DFT results

vacancy-ordered double perovskite Cs2SnCl6 (Fm-3m) (at 3 GPa) was studied in GLLB-SC, where its electron band mass equals 0.48 mₑ.